Simulation summary

crystal; symmetry; method; remark; excess enthalpy over a mechanical mixture of P21/m WMoTe4 and P21/m WPtTe4 [meV/atom]
W2MoPtTe8; Pm; PBE+D3(BJ); doubtful: the cell and its end members may not have kept one structure; 36.27